Computed values

Ge1 O8 Sn1 Zr2 (I4̄2m) | DFT-LDA | hole eff. mass (directional harmonic avg.): 1.934 m_e
Ga1 In2 N6 Sc3 (C2/m) | r2SCAN meta-GGA (remark: doubtful) | hole eff. mass (directional harmonic avg.): 0.431 m_e